First-principles data

* GeMn$_2$Se$_4$ [I$\bar{4}$2m]: LDA largest single-site spin moment (m$_{max}$) 4.237 Bohr magnetons